Simulation summary

| formula | symmetry | system | functional | remark | transition level (2+/0) above E_v [eV] | transition level (2+/0) below E_c [eV] | transition level (0/2-) above E_v [eV] | transition level (0/2-) below E_c [eV] |
|---|---|---|---|---|---|---|---|---|
| monoclinic SrZn2As2O8 | #14 | Sr vacancy (VSr) | HSE06 hybrid DFT | further charges may be stable | 0.78 | 4.30 | 1.50 | 3.57 |